When Hg3BeS4 [I-42m] is calculated with HISS, the frequency of the lowest Γ-point optical mode (negative values denote imaginary frequencies) is 37.20 cm^-1. When Ni4LaSr [F-43m] is calculated with PET-OMat-S (machine-learned potential), the bulk modulus is 87 GPa. When MoSeTe [R3m] (under biaxial strain of +1.5% in the (0001) plane) is calculated with rev-vdW-DF2, the lattice strain perpendicular to the (0001) planes is -1.041 %. We ran LDA on YCaSe2 [P4/mmm] and found that its near-Fermi-level density of states (DOS, window half-width ≈ 0.2 eV) is 0.300 states/eV per atom and its Fermi velocity averaged over the Fermi surface is 7.922 10⁵ m/s. We ran r2SCAN+D3(BJ)-ATM on Sn4Cu3 [C2/m] and found that its E_f is 0.06 eV atom⁻¹. We ran HSE06 on β-lead(IV) oxide (biaxially strained by +1.5% in the (110) plane, cell otherwise fixed) and found that its theoretical minimum vertical band gap is 0.221 eV, its strain energy per atom is 8.174 meV atom⁻¹ and its ⟨σ_∥⟩ (tension positive) is 6.045 GPa. When Mg3BeSeTeS2 [Cm] (+1.6% [010] uniaxial strain) is calculated with r2SCAN, the strain energy per atom is 1.132 meV atom⁻¹ and the uniaxial normal stress (compression negative) is 0.945 GPa. When SiGeN2O [P21] is calculated with HSE06 (remark: doubtful: it includes the strain energy of another functional's geometry), the ΔE_mix vs. Cmc21 Si2N2O and Cmc21 Ge2N2O is 1.884 meV atom⁻¹. We ran mBEEF on zinc-blende SiGe [F-43m] (+1.5% uniaxial strain along [110]) and found that its atomic volume is 21.3 Å^3/atom. We ran r2SCAN-L on Al10MoNb [P312] and found that its atomic volume is 15.4 Å^3/atom. When aluminium niobate [Pnc2] is calculated with PET-OMAD-S (machine-learned potential) (remark: without LO-TO splitting), the top zone-centre optical mode is 857 cm^-1. We ran MACE-MPA-0 (machine-learned potential) on Co2B [I4/mcm] (-0.8% biaxial strain in the (001) plane) (remark: without LO-TO splitting) and found that its top zone-centre optical mode is 521 cm^-1. When Al4NbZr [F-43m] is calculated with PET-MAD-S 1.6 (machine-learned potential), the G_H is 101.5 GPa, the Hill-averaged Young's modulus is 239.9 GPa, the elastic tensor component C11 is 265.1 GPa, the elastic tensor component C12 is 56.46 GPa, the elastic tensor component C44 is 99.59 GPa and the ν (Hill average) is 0.183. When AlSrSi2 [P-3m1] is calculated with SG4, the atomic volume is 22.2 Å^3/atom. When ZrLa2MgO6 [R-3] is calculated with SCAN, the reciprocal of the direction-averaged inverse hole effective mass is 1.148 mₑ. When ordered Mg0.5Cd0.5S [P-4m2] is calculated with PBEsol, the ε_s is 8.0.